BaMg2S3 (space group Cmcm)
functional: PET-OMat-S (machine-learned potential)
remark: without LO-TO splitting
top zone-centre optical mode: 461 1/cm

K$_2$PbClF$_6$ (space group Fm-3m, No. 225)
functional: PET-MAD-S 1.6 (machine-learned potential)
remark: without LO-TO splitting
top zone-centre optical mode: 496 1/cm